{"compound": "Y3Pt2Zn9", "space_group": "C2/m", "system": "neutral Pt-on-Zn antisite (5-fold site), 28-atom cell", "method": "r2SCAN", "mean outward relaxation of the nearest neighbours around the defect [Å]": 0.052, "maximum displacement of a host atom from its unrelaxed position [Å]": 0.277}
{"compound": "trigonal Mg2Cd2S3Se", "space_group": "P3m1, No. 156", "system": "Cl-for-S substitution (site 2 of 3), 1 out of 12", "method": "LAK", "remark": "doubtful: it includes the strain energy of another functional's geometry", "substitution energy [eV]": 1.42}
{"compound": "triclinic Pd5S2", "space_group": "P-1, No. 2", "system": "Mn-for-Pd substitution (10-fold site), 1 out of 20", "method": "HSE06", "net μ_spin per cell [Bohr magnetons]": 4.262, "maximum spin magnetic moment on a single atom [Bohr magnetons]": 4.329}
{"compound": "monoclinic Pb2HgS2I2", "space_group": "C2/m, No. 12", "method": "HSE06", "a-axis length [Å]": 14.12, "b lattice parameter [Å]": 4.468, "lattice constant c [Å]": 9.514, "crystal density [g/cc]": 6.482, "average nearest-neighbor distance [Å]": 2.751, "angle β between the conventional lattice vectors a and c [degrees]": 127.2}
{"compound": "hexagonal GdCd3 (0001)", "space_group": "P6_3/mmc, No. 194", "system": "7.4 Å thick", "method": "HSE06", "spin polarization around the Fermi energy [%]": -31.12, "maximum spin magnetic moment on a single atom [Bohr magnetons]": 7.309}
{"compound": "Ba2IrPt3Ge4", "space_group": "P-4m2", "system": "Cs substituting for Ba, 1 in 8", "method": "r2SCAN", "remark": "doubtful: the cells may differ in a second way, such as a distortion that only some of them made, so their differences needn't come from the stated change", "DOS within ~0.4 eV of E_F [states/eV per atom]": 0.519}
{"compound": "tetragonal Hf4NbC5", "space_group": "I4/m, No. 87", "method": "HSE06", "DOS within ~0.4 eV of E_F [states/eV per atom]": 0.160}
{"compound": "trigonal Ba3Sc2ZrO9", "space_group": "P-3m1, No. 164", "method": "PBEsol", "E_form [eV/atom]": -3.05}